Calculated properties

| compound | case | functional | remark | result |
|---|---|---|---|---|
| a-InGaZnO4 (cooling rate 3 K/ps) | O atom (bonded to 1 In, 1 Ga and 2 Zn at 1.83 to 2.31 Å), defect-free, melt-quenched sample 7 | HSE06 on r²SCAN geometries | such values missed their lab check; a learned potential made the glass | quadrupole coupling C_Q of ¹⁷O 3.15 MHz |
| non-crystalline In-Zn oxide of metal composition In:Zn = 1:1 | O atom (bonded to 3 In and 1 Zn; 3.42 Å from the defect) at interstitial H (charge -1; as a hydroxyl; nearest metals Zn at 2.4 Å, Zn at 2.5 Å, In at 2.5 Å, In at 2.6 Å and In at 2.7 Å) | r2SCAN meta-GGA | such values missed their lab check; a learned potential made the glass; it may ionize in a larger cell; metals trap two of the electrons, and in HSE06 such forms are almost never as stable as charge +1; includes a lasting rearrangement of the glass | quadrupole coupling C_Q of ¹⁷O 3.46 MHz; field-gradient asymmetry η 0.66 |
| a-In–Ga–Zn–O with cation ratio In:Ga:Zn = 1:3:2 | O atom (bonded to 2 Ga and 1 Zn at 1.87 to 1.96 Å), defect-free, melt-quenched sample 2 | HSE06 on r²SCAN geometries | such values missed their lab check; a learned potential made the glass | quadrupole coupling C_Q of ¹⁷O 5.54 MHz |
| a-In–Ga–Zn–O with cation ratio In:Ga:Zn = 2:1:1 | O atom (bonded to 2 In and 2 Zn; to 1 In and 3 Zn without the defect; 3.72 Å from the defect) at an O vacancy holding one H (charge +1; as H on metal; the missing O was bonded to 1 In, 1 Ga and 1 Zn; nearest metals Zn at 1.7 Å, In at 2.1 Å, Ga at 2.5 Å, Ga at 3.0 Å and Zn at 3.6 Å) | r2SCAN meta-GGA | such values missed their lab check; a learned potential made the glass; includes a lasting rearrangement of the glass | quadrupole coupling C_Q of ¹⁷O 1.54 MHz; field-gradient asymmetry η 0.49 |
| a-In–Ga–Zn–O with cation ratio In:Ga:Zn = 2:1:2 | O atom (bonded to 1 In and 3 Zn at 1.91 to 2.22 Å), defect-free, melt-quenched sample 1 | HSE06 on r²SCAN geometries | such values missed their lab check; a learned potential made the glass | quadrupole coupling C_Q of ¹⁷O 1.88 MHz |
| a-In–Ga–Zn–O with cation ratio In:Ga:Zn = 5:1:6 | O atom (bonded to 1 Ga and 2 Zn at 1.82 to 1.95 Å), defect-free, melt-quenched sample 2 | r²SCAN with semicore states | such values missed their lab check; a learned potential made the glass | quadrupole coupling C_Q of ¹⁷O 4.00 MHz |
| a-In–Ga–Zn–O with cation ratio In:Ga:Zn = 4:2:3 | O atom (bonded to 1 In, 1 Ga and 1 Zn; 3.53 Å from the defect) at an O vacancy (charge +2; the missing O was bonded to 2 In and 1 Ga; nearest metals In at 2.3 Å, In at 2.3 Å, Ga at 2.4 Å, Zn at 2.6 Å and Zn at 3.4 Å) | LAK on r²SCAN geometries | such values missed their lab check; a learned potential made the glass | quadrupole coupling C_Q of ¹⁷O 5.91 MHz |
| a-In–Ga–Zn–O with cation ratio In:Ga:Zn = 1:1:2 | O atom (bonded to 2 Ga and 1 Zn; 3.35 Å from the defect) at an O vacancy holding one H (charge -1; as H on metal; the missing O was bonded to 1 In, 1 Ga and 2 Zn; nearest metals Zn at 1.9 Å, Zn at 1.9 Å, In at 2.5 Å, Ga at 2.9 Å and In at 3.4 Å) | LAK on r²SCAN geometries | such values missed their lab check; a learned potential made the glass; it may ionize in a larger cell; metals trap two of the electrons, and in HSE06 such forms are almost never as stable as charge +1; includes a lasting rearrangement of the glass | quadrupole coupling C_Q of ¹⁷O 5.25 MHz |